* ordered Mg0.75Zn0.25O in Pm-3m, substitutional copper impurity at the magnesium site, 1/12 substitution: r²SCAN+D3(BJ) net magnetic moment of the simulation cell (spin only) 1 μ_B, highest spin moment of any atom 0.687 μ_B
* ScLuB2O6 in R-3, substitutional titanium impurity at the lutetium site, 1/4 substitution: mBJ net magnetic moment of the simulation cell (spin only) 1 μ_B, highest spin moment of any atom 0.913 μ_B
* ordered Ga1.5Al0.5BP3 in Cm, neutral vacant gallium site (site 1 of 2), 36-site supercell: GGA-PBEsol (remark: doubtful) net magnetic moment of the simulation cell (spin only) 0.000 μ_B, highest spin moment of any atom 0.000 μ_B
* MnK2S2 in Ibam, substitutional barium impurity at the potassium site, doped with 12.5% barium: r²SCAN net magnetic moment of the simulation cell (spin only) 19 μ_B, highest spin moment of any atom 4.198 μ_B
* cubic TiSrO3, neutral oxygen self-interstitial, 40-site supercell: LDA net magnetic moment of the simulation cell (spin only) 2 μ_B
* phoenicochroite (Pb2CrO5), neutral vacant oxygen site (site 3 of 4), 32-site supercell: r²SCAN+rVV10 net magnetic moment of the simulation cell (spin only) 2 μ_B, highest spin moment of any atom 0.766 μ_B
* SnHfS2Se2 in P3m1, substitutional bismuth impurity at the tin site, 1/4 substitution: GGA-PBE (remark: doubtful: the moment doesn't fit the electron count, so bands are partly filled on this k-mesh) net magnetic moment of the simulation cell (spin only) 0.552 μ_B, highest spin moment of any atom 0.079 μ_B
* ordered Hf0.5Ti0.5O2 in P2_1, neutral vacant hafnium site, 24-site supercell: GGA-PBEsol net magnetic moment of the simulation cell (spin only) 4 μ_B
* CrBr3 in R-3, neutral Br interstitial, 32-atom cell: LDA+U net magnetic moment of the simulation cell (spin only) 23 μ_B, highest spin moment of any atom 3.005 μ_B
* calcite-type NaNO3, substitutional silicon impurity at the nitrogen site, 1/6 substitution: GGA-PBEsol net magnetic moment of the simulation cell (spin only) 0.999 μ_B, highest spin moment of any atom 0.171 μ_B
* AlTaO4 in Pbcn, neutral Ta vacancy, 48-atom cell: SCAN net magnetic moment of the simulation cell (spin only) 5 μ_B, highest spin moment of any atom 0.997 μ_B
* NiFeMn in I4mm, neutral nickel on the manganese site, 54-site supercell: r²SCAN (remark: doubtful) net magnetic moment of the simulation cell (spin only) 3.489 μ_B
* LiH2N in C2, substitutional sulfur impurity at the nitrogen site, 1/8 substitution: BLYP net magnetic moment of the simulation cell (spin only) 1 μ_B, highest spin moment of any atom 0.385 μ_B
* BeGeS3 in R3m, B substituting for Ge, 1 in 7: PBE+D3(BJ) net magnetic moment of the simulation cell (spin only) 1 μ_B, highest spin moment of any atom 0.091 μ_B
* SnPt2S6, Br substituting for S (next to 1 Pt and 2 Sn) in a sheet, 1 in 18: r²SCAN net magnetic moment of the simulation cell (spin only) 1 μ_B, highest spin moment of any atom 0.395 μ_B
* orthorhombic BaCl2, neutral vacant chlorine site (3-fold site), 24-site supercell: GGA-PBEsol net magnetic moment of the simulation cell (spin only) 1 μ_B, highest spin moment of any atom 0.031 μ_B